Simulation summary

crystal & space group & case & method & remark & ⁶⁹Ga isotropic hyperfine coupling [MHz] & Ga-69 dipolar hyperfine constant A_dip (A∥ = A_iso + 2A_dip) [MHz] \\
\hline
monoclinic gallium oxide & - & substitutional calcium impurity at the gallium site, charge 0, spin 1/2, on the Ga site with 6 O at a mean 2.00 Å, about C1 symmetry, nucleus: Ga with 4 O at 1.81 to 1.91 Å, 1.91 Å from the atom with the most spin & DD-PBE0 on HSE06 geometries & the isotropic part lacks core polarization & -73.3 & 1.97 \\
wurtzite GaN & P63mc & Nb on Ga's site, charge 0, spin 1, about C3v symmetry, nucleus: Ga with 4 N at 1.93 to 1.96 Å, 3.32 Å from the atom with the most spin, mean of 3 alike & DD-PBE0 on HSE06 geometries & the isotropic part lacks core polarization & 37.6 & 1.55 \\